First-principles data

When the (010) surface plane of Ni2Zr3Ge4 (C2/m, monoclinic) (4.0 Å film) is calculated with r²SCAN, the γ_surf is 1.52 J/m^2.

When the (100) surface of NbMn4P2 (P42/mnm) (6.7 Å film) is calculated with MACE-MPA-0 (machine-learned potential), the γ_surf is 1.94 J/m^2.